Q: What does HSE06 on r2SCAN geometries give for N-doped 4H-SiC (P6₃mc, 1.0×10²¹ cm⁻³, 2.08% of C sites substituted) (periodic array of neutral dopants, site beside 4 Si (quasi-cubic), at the undoped r2SCAN lattice, site symmetry 3m, no spin-orbit coupling) (remark: not checked against measurements; another form is close in energy, and other methods may prefer it)?
A: The Fermi level position above the conduction band edge of the undoped host in the rigid-band approximation (RBA) at the same electron count is 0.329 eV and the DOS(E<sub>F</sub>) of the pristine host under equivalent rigid-band electron doping is 6.5e+21 per eV per cm³.